Computed values

According to PET-OMat-S (machine-learned potential), Hf3Sn in #223 (remark: without LO-TO splitting) has a top optical phonon of 202 cm-1.

According to DFT-r2SCAN, Pd5Au in #65 has a theoretical band gap of 0.00 eV.

At the DFT-PBEsol level, Cu2CoAl4 in #123 shows a density of states within about 0.2 eV of the Fermi level of 0.413 states/eV per atom, a shear modulus (Hill average) of 69.17 GPa, a Young's modulus (Hill average) of 176.6 GPa, an elastic constant C11 of 244.0 GPa, an elastic constant C12 of 43.20 GPa and an elastic constant C13 of 101.2 GPa.

According to WC, Al2HfVN4 in #160 has a theoretical band gap of 0.00 eV.

According to DFT-r2SCAN, MgRuAgIn in #111 has a density of 8.530 g/cm³, a mean distance to the nearest neighbour of 2.778 Å, a lattice constant a of 6.548 Å, a lattice constant c of 6.321 Å and a mean distance from the Ru site to its 12 nearest neighbours of 2.927 Å.

At the DFT-PBEsol level, Bi2GeO5 in #36 ((001) in-plane biaxial strain of +1.5%) shows an energy relative to the unstrained cell of 3.359 meV/atom and a mean in-plane stress, positive in tension of 2.604 GPa.

At the DFT-r2SCAN level, Ti2RuRhCo2Al2 in #115 shows an energy of formation of -0.81 eV/atom.

At the M06-2X level, In7GaN5As3 in #156 shows a theoretical smallest direct gap of 1.015 eV.